Computed values

Calculations on monoclinic LiTlPbCl4 in P2_1/m with r2SCAN + spin-orbit coupling yield a SOC-induced valence-band spin splitting of 0.00 meV, a spin-splitting parameter α of the valence band of 0.00 eV Å, a spin splitting of the conduction band of 0.00 meV and a SOC-induced spin-splitting parameter α (conduction band) of 0.00 eV Å.